With PBEsol ΔSCF on HSE06 geometries, we obtain for the mean line of the regular Ge atoms inside the Ge in a stack of GeO2/Ge(001) interface (remark: one small model of the interface) a difference of the Ge 2p binding energy from that of gaseous GeH4 (the solid's counted from the valence band maximum of Ge, and the gas's from the vacuum level) of -7.22 eV.